crystal & case & method & remark & solution energy (taking up monoclinic HfO2 and giving off rutile GeO2) [eV per Hf] & change on doping in the vacuum-level step (face near the dopants minus far face) [eV] \\
\hline
freestanding (110)-oriented rutile GeO$_{2}$ (P42/mnm) film 6 cation layers thick & 1 Hf_Ge in a bare 2×1 cell of 36 Å², dopants in the first cation layer & r2SCAN+rVV10 & not checked against measurements & 1.308 & -0.24 \\